{"compound": "In-Ga-Zn oxide (amorphous, 2:1:3 metal atomic ratio)", "system": "Ga atom (bonded to 5 O; 2.99 Å from the defect) at an O vacancy (charge +2; the missing O was bonded to 2 In and 1 Zn; nearest metals In at 2.3 Å, In at 2.5 Å, Zn at 2.8 Å, Ga at 2.9 Å and Ga at 3.0 Å)", "method": "HSE06 on r2SCAN geometries", "remark": "such values missed their lab check; a learned potential made the glass", "⁷¹Ga NMR quadrupolar coupling parameter C_Q [MHz]": -14.5}
{"compound": "a-InGaO (In:Ga = 1:2)", "system": "Ga atom (bonded to 4 O; to 5 O without the defect; 2.68 Å from the defect) at an O vacancy holding one H (charge -1; as H on metal; the missing O was bonded to 2 In and 1 Ga; nearest metals In at 1.9 Å, In at 1.9 Å, Ga at 1.9 Å, In at 3.3 Å and Ga at 3.5 Å)", "method": "LAK on r2SCAN geometries", "remark": "such values missed their lab check; a learned potential made the glass; metals trap two of the electrons, and in HSE06 such forms are almost never as stable as charge +1", "⁷¹Ga NMR quadrupolar coupling parameter C_Q [MHz]": 29.7}
{"compound": "amorphous In-Ga-Zn oxide (In:Ga:Zn = 1:4:1)", "system": "Ga atom (with a share of the trapped electrons; neighbours O at 1.85, 1.87 and 1.97 Å; nearest metal Ga at 2.42 Å; 1.68 Å from the defect) at an O vacancy holding one H (charge -1; as H on metal; the missing O was bonded to 3 Ga; nearest metals Ga at 1.6 Å, Ga at 1.7 Å, Ga at 2.1 Å, Ga at 3.4 Å and Ga at 3.5 Å)", "method": "HSE06 on r2SCAN geometries", "remark": "such values missed their lab check; a learned potential made the glass; metals trap two of the electrons, and in HSE06 such forms are almost never as stable as charge +1; the sign means little, as η is near 1", "⁷¹Ga NMR quadrupolar coupling parameter C_Q [MHz]": -22.3, "electric field gradient asymmetry parameter": 0.87}
{"compound": "In-Ga-Zn oxide (amorphous, 1:3:6 metal atomic ratio)", "system": "Ga atom (bonded to 4 O at 1.83 to 1.87 Å) (the higher in coupling of 2 such), undefected host, quenched structure no. 7", "method": "r2SCAN", "remark": "such values missed their lab check; a learned potential made the glass", "⁷¹Ga NMR quadrupolar coupling parameter C_Q [MHz]": 10.7, "electric field gradient asymmetry parameter": 0.80}
{"compound": "amorphous In-Ga-Zn oxide (In:Ga:Zn = 3:2:1)", "system": "Ga atom (bonded to 4 O; 3.49 Å from the defect) at an O vacancy (charge +2; the missing O was bonded to 1 In and 2 Ga; nearest metals Ga at 1.9 Å, Ga at 2.1 Å, In at 2.1 Å, In at 3.3 Å and Ga at 3.5 Å)", "method": "HSE06 on r2SCAN geometries", "remark": "such values missed their lab check; a learned potential made the glass; includes a lasting rearrangement of the glass", "⁷¹Ga NMR quadrupolar coupling parameter C_Q [MHz]": -30.9}
{"compound": "amorphous Ga-Zn oxide (Ga:Zn = 1:1)", "system": "Ga atom (bonded to 4 O at 1.81 to 1.88 Å), defect-free, quenched sample 3", "method": "HSE06 on r2SCAN geometries", "remark": "such values missed their lab check; a learned potential made the glass", "⁷¹Ga NMR quadrupolar coupling parameter C_Q [MHz]": -7.0}
{"compound": "amorphous Ga-Zn oxide (Ga:Zn = 5:1)", "system": "Ga atom (bonded to 4 O; 2.85 Å from the defect) at an O vacancy (charge +2; the missing O was bonded to 3 Ga; nearest metals Ga at 2.6 Å, Ga at 2.7 Å, Ga at 2.8 Å, Ga at 3.0 Å and Ga at 3.4 Å)", "method": "LAK on r2SCAN geometries", "remark": "such values missed their lab check; a learned potential made the glass; the sign means little, as η is near 1", "⁷¹Ga NMR quadrupolar coupling parameter C_Q [MHz]": 20.7}
{"compound": "In-Ga-Zn oxide (amorphous, 1:2:1 metal atomic ratio)", "system": "Ga atom (bonded to 4 O at 1.81 to 1.93 Å), undefected host, quenched structure no. 7", "method": "r2SCAN", "remark": "such values missed their lab check; a learned potential made the glass", "⁷¹Ga NMR quadrupolar coupling parameter C_Q [MHz]": 19.0, "electric field gradient asymmetry parameter": 0.46}
{"compound": "amorphous In-Ga oxide (In:Ga = 1:1)", "system": "Ga atom (bonded to 4 O; 2.71 Å from the defect) at an O vacancy holding one H (charge -1; as H on metal; the missing O was bonded to 3 In and 1 Ga; nearest metals In at 1.6 Å, Ga at 1.7 Å, In at 2.4 Å, In at 2.4 Å and Ga at 3.6 Å)", "method": "LAK on r2SCAN geometries", "remark": "such values missed their lab check; a learned potential made the glass; metals trap two of the electrons, and in HSE06 such forms are almost never as stable as charge +1", "⁷¹Ga NMR quadrupolar coupling parameter C_Q [MHz]": 16.7}
{"compound": "a-InGaO (In:Ga = 1:5)", "system": "Ga atom (bonded to 4 O; 2.74 Å from the defect) at interstitial H (charge -1; as H on metal; nearest metals In at 1.7 Å, Ga at 2.3 Å, Ga at 2.7 Å, Ga at 2.9 Å and Ga at 3.0 Å)", "method": "LAK on r2SCAN geometries", "remark": "such values missed their lab check; a learned potential made the glass; usually not the lowest form at this charge; includes a lasting rearrangement of the glass", "⁷¹Ga NMR quadrupolar coupling parameter C_Q [MHz]": 11.6}
{"compound": "a-GaZnO (Ga:Zn = 2:1)", "system": "Ga atom (bonded to 4 O; 2.51 Å from the defect) at interstitial H (charge +1; as a hydroxyl; nearest metals Zn at 2.4 Å, Ga at 2.5 Å, Ga at 2.8 Å, Ga at 2.8 Å and Ga at 2.9 Å)", "method": "LAK on r2SCAN geometries", "remark": "such values missed their lab check; a learned potential made the glass; includes a lasting rearrangement of the glass", "⁷¹Ga NMR quadrupolar coupling parameter C_Q [MHz]": -14.0}
{"compound": "a-InGaO (In:Ga = 3:1)", "system": "Ga atom (bonded to 4 O; 3.45 Å from the defect) at an O vacancy (charge 0; the missing O was bonded to 3 In and 1 Ga; nearest metals Ga at 1.6 Å, In at 2.0 Å, In at 2.3 Å, In at 2.7 Å and Ga at 3.4 Å)", "method": "r2SCAN", "remark": "such values missed their lab check; a learned potential made the glass; it may ionize in a larger cell", "⁷¹Ga NMR quadrupolar coupling parameter C_Q [MHz]": 11.6, "electric field gradient asymmetry parameter": 0.86}
{"compound": "amorphous In-Ga-Zn oxide (In:Ga:Zn = 1:1:2)", "system": "Ga atom (bonded to 4 O at 1.82 to 1.90 Å), defect-free, quenched sample 7", "method": "HSE06 on r2SCAN geometries", "remark": "such values missed their lab check; a learned potential made the glass; the sign means little, as η is near 1", "⁷¹Ga NMR quadrupolar coupling parameter C_Q [MHz]": 11.2}
{"compound": "amorphous Ga2O3", "system": "Ga atom (bonded to 4 O; 3.41 Å from the defect) at interstitial H (charge -1; as H on metal; nearest metals Ga at 1.6 Å, Ga at 1.9 Å, Ga at 2.9 Å, Ga at 3.0 Å and Ga at 3.4 Å)", "method": "LAK on r2SCAN geometries", "remark": "such values missed their lab check; a learned potential made the glass; usually not the lowest form at this charge; includes a lasting rearrangement of the glass", "⁷¹Ga NMR quadrupolar coupling parameter C_Q [MHz]": -27.7}
{"compound": "a-GaZnO (Ga:Zn = 1:5)", "system": "Ga atom (bonded to 4 O; 2.75 Å from the defect) at an O vacancy holding two H (charge +2; as one H on metal and a hydroxyl; the missing O was bonded to 2 Ga and 1 Zn; nearest metals Ga at 1.7 Å, Zn at 2.0 Å, Ga at 2.9 Å, Zn at 3.0 Å and Ga at 3.3 Å)", "method": "HSE06 on r2SCAN geometries", "remark": "such values missed their lab check; a learned potential made the glass", "⁷¹Ga NMR quadrupolar coupling parameter C_Q [MHz]": 25.3}
{"compound": "In-Ga-Zn oxide (amorphous, 3:1:1 metal atomic ratio)", "system": "Ga atom (bonded to 4 O at 1.81 to 1.90 Å) (the lower in coupling of 2 such), undefected host, quenched structure no. 6", "method": "r2SCAN", "remark": "such values missed their lab check; a learned potential made the glass", "⁷¹Ga NMR quadrupolar coupling parameter C_Q [MHz]": -21.8, "electric field gradient asymmetry parameter": 0.40}
{"compound": "In-Ga-Zn oxide (amorphous, 2:3:1 metal atomic ratio)", "system": "Ga atom (bonded to 5 O; 3.33 Å from the defect) at interstitial H (charge -1; as H on metal; nearest metals Ga at 1.9 Å, Ga at 2.0 Å, In at 2.0 Å, Zn at 2.6 Å and In at 3.3 Å)", "method": "HSE06 on r2SCAN geometries", "remark": "such values missed their lab check; a learned potential made the glass; usually not the lowest form at this charge", "⁷¹Ga NMR quadrupolar coupling parameter C_Q [MHz]": 14.3}
{"compound": "In-Ga-Zn oxide (amorphous, 2:1:2 metal atomic ratio)", "system": "Ga atom (bonded to 4 O; 3.36 Å from the defect) at an O vacancy with one H 2.2 Å away (charge -1; as H on metal; the missing O was bonded to 3 In and 1 Ga; the metals nearest to the vacant site are Ga at 1.6 Å, In at 2.2 Å, In at 2.5 Å, In at 2.5 Å and Ga at 3.4 Å)", "method": "r2SCAN", "remark": "such values missed their lab check; a learned potential made the glass; it may ionize in a larger cell; metals trap two of the electrons, and in HSE06 such forms are almost never as stable as charge +1", "⁷¹Ga NMR quadrupolar coupling parameter C_Q [MHz]": 15.6, "electric field gradient asymmetry parameter": 0.54}
{"compound": "a-InGaZnO4 (low density, 5.53 g/cc)", "system": "Ga atom (bonded to 4 O; 3.01 Å from the defect) at an O vacancy with one H 2.5 Å away (charge -1; as H on metal; the missing O was bonded to 4 In; the metals nearest to the vacant site are In at 1.9 Å, In at 2.0 Å, In at 2.5 Å, In at 2.7 Å and Ga at 3.6 Å)", "method": "HSE06 on r2SCAN geometries", "remark": "such values missed their lab check; a learned potential made the glass; metals trap two of the electrons, and in HSE06 such forms are almost never as stable as charge +1; includes a lasting rearrangement of the glass", "⁷¹Ga NMR quadrupolar coupling parameter C_Q [MHz]": 12.1}
{"compound": "In-Ga-Zn oxide (amorphous, 1:3:2 metal atomic ratio)", "system": "Ga atom (bonded to 4 O; 3.91 Å from the defect) at an O vacancy (charge 0; the missing O was bonded to 2 Ga and 2 Zn; nearest metals Zn at 1.5 Å, Ga at 1.5 Å, Zn at 2.3 Å, Ga at 2.3 Å and Ga at 3.5 Å)", "method": "LAK on r2SCAN geometries", "remark": "such values missed their lab check; a learned potential made the glass", "⁷¹Ga NMR quadrupolar coupling parameter C_Q [MHz]": -3.0}
{"compound": "In-Ga-Zn oxide (amorphous, 4:1:1 metal atomic ratio)", "system": "Ga atom (bonded to 4 O; 3.37 Å from the defect) at an O vacancy (charge 0; the missing O was bonded to 4 In; nearest metals In at 2.0 Å, In at 2.1 Å, In at 2.5 Å, In at 2.7 Å and Ga at 3.4 Å)", "method": "r2SCAN", "remark": "such values missed their lab check; a learned potential made the glass", "⁷¹Ga NMR quadrupolar coupling parameter C_Q [MHz]": 12.1, "electric field gradient asymmetry parameter": 0.62}
{"compound": "In-Ga-Zn oxide (amorphous, 1:1:4 metal atomic ratio)", "system": "Ga atom (bonded to 4 O; 3.98 Å from the defect) at an O vacancy (charge +2; the missing O was bonded to 1 In and 3 Zn; nearest metals Zn at 1.8 Å, Zn at 2.0 Å, Zn at 2.2 Å, In at 2.4 Å and Ga at 3.5 Å)", "method": "r2SCAN", "remark": "such values missed their lab check; a learned potential made the glass", "⁷¹Ga NMR quadrupolar coupling parameter C_Q [MHz]": -12.1, "electric field gradient asymmetry parameter": 0.72}